Computed values

Formula  Case  Functional  Remark  Result
reaction Ru(CH3)Cp(CO)2* → Ru(CH2)Cp(CO)2* + H* on Ru(0001) precovered with 7.5 CO per nm²  1.59 nm² of surface per periodic cell  harmonic transition-state theory on rev-vdW-DF2  this method missed its lab check on clean surfaces' barriers; may be too fast, as any rise to the separated fragments isn't counted  log10 of the forward rate constant in s⁻¹ (200 °C) 9.9; log10 of the forward rate constant in s⁻¹ (300 °C) 10.4; log10 of the forward rate constant in s⁻¹ (400 °C) 10.7; log10 of the reaction probability per collision from the gas (300 °C, if the layer doesn't block it) 0.0
reaction Rh(acac)(cod)* → Rh(cyclo[CCH2CH2CHCHCH2CH2CH])(acac)* + H* on Rh(211) precovered with 7.9 NH per nm²  1.78 nm² cell, acac: acetylacetonate, cod: 1,5-cyclooctadiene  harmonic transition-state theory on optB88-vdW//rev-vdW-DF2  the same calculation in rev-vdW-DF2 missed its lab check on clean surfaces' barriers; the surface itself rearranges; the layer rearranges into a higher form than its reference, and a lower one may exist; may be too fast, as any rise to the separated fragments isn't counted  log10 of the forward rate constant in s⁻¹ (200 °C) -0.6; log10 of the forward rate constant in s⁻¹ (300 °C) 1.8; log10 of the forward rate constant in s⁻¹ (400 °C) 3.4
the reaction CH3CHCH2* → CH3CHCH* + H* on Ir(100)  -  harmonic transition-state theory on optB88-vdW//rev-vdW-DF2  the same calculation in rev-vdW-DF2 missed its lab check on barriers  log10 of the forward rate constant in s⁻¹ (200 °C) 9.6; log10 of the forward rate constant in s⁻¹ (300 °C) 10.3; log10 of the forward rate constant in s⁻¹ (400 °C) 10.7; log10 of the backward rate constant in s⁻¹ (300 °C, per site at unit coverages) 7.5; log10 of the reaction probability per collision from the gas (300 °C) 0.0
elementary step MoO2F2* → MoOF2* + O* on Al-covered Mo(110) with 14.3 preadsorbed Al atoms per nm²  1.12 nm² of surface per periodic cell  harmonic transition-state theory on rev-vdW-DF2  this method missed its lab check on clean surfaces' barriers; an adsorbed state may be short-lived; it may split as it lands; may be too fast, as any rise to the separated fragments isn't counted  log10 of the forward rate constant in s⁻¹ (200 °C) 8.6; log10 of the forward rate constant in s⁻¹ (300 °C) 9.3; log10 of the forward rate constant in s⁻¹ (400 °C) 9.8